non-crystalline SiO₂ with 4.1 surface OH groups per square nanometer, tris(acetylacetonato)ruthenium adsorbed on a full inhibitor layer of acetic acid (bound by AcOH + OH* → C2H3O2* + H2O; 3.4 per nm²), simulation cell cross-section 1.45 nm²
functional: transition-state theory on rev-vdW-DF2//r2SCAN+rVV10
remark: not checked against measurements; crowded by its periodic images; one patch of a glass that a learned potential made; the slab has a lower form; with estimated vibrations
activation energy for molecular desorption from the Arrhenius equation at 250 °C: 0.97 eV
lg(k_des/s⁻¹), molecular desorption, T = 150 °C: 7.7
lg(k_des/s⁻¹), molecular desorption, T = 250 °C: 9.9
lg(k_des/s⁻¹), molecular desorption, T = 350 °C: 11.4